Simulation summary

Q: What does r2SCAN give for Ti2GaC [R3m]?
A: The average DOS within approximately ±0.2 eV of the Fermi level is 0.293 states/eV per atom, the Fermi velocity averaged over the Fermi surface is 4.810 10⁵ m/s, the G_VRH is 112.7 GPa, the E_VRH is 269.6 GPa, the stiffness matrix element C11 is 321.8 GPa and the stiffness matrix element C12 is 73.87 GPa.